{"formula": "antipolar orthorhombic (Pbca) HfO2 with Se on 3.12% of the anion sites", "case": "fully relaxed Hf32O62Se2 supercell", "xc": "DFT-r2SCAN", "remark": "not checked against measurements", "shortest edge length of the pseudo-cubic unit cell [Å]": 5.055, "intermediate edge length of the pseudocubic cell [Å]": 5.094, "longest cell edge in the pseudocubic setting [Å]": 5.274}
{"formula": "hydroxylated α-Al2O3(1-102), with 4.1 terminal OH and 4.1 bridging OH per nm²", "case": "etch step *Al + *OH + HF(g) → *Al-F + H2O(g) (HF turning OH into H2O), 1.22 nm² cell", "xc": "RPBE//r²SCAN+rVV10", "remark": "not checked against measurements", "ΔE_rxn with reactants and products at infinite separation [eV]": -0.30, "overall reaction energy at the best site identified (reactants and products both separated) [eV]": -0.61, "E(adsorbed products) − E(separated reactants) [eV]": -1.35}
{"formula": "o-hafnium(IV) oxide", "sg": "#29", "case": "Ta_Hf–Y_Hf pair, charge -1, spin 1/2, about C1 symmetry, nucleus: Hf with 7 O at 2.04 to 2.23 Å, 3.45 Å from the atom with the most spin", "xc": "DFT-HSE06", "remark": "the electron may be partly the host's own", "N↑ − N↓ in the atom's Voronoi cell [electrons]": 0.005, "integrated d spin density inside the atomic PAW sphere [electrons]": 0.005}
{"formula": "α-quartz SiO2", "sg": "P3221", "case": "Zr on Si's site next to interstitial K, charge 0, spin 1/2, about C1 symmetry, nucleus: O with 1 Si at 1.58 Å and 1 Zr at 2.00 Å, 2.0 Å from the atom with the most spin", "xc": "r²SCAN on HSE06 geometries", "remark": "this charge is never the stable one", "¹⁷O quadrupole coupling constant [MHz]": -2.47, "N↑ − N↓ in the atom's Voronoi cell [electrons]": 0.040}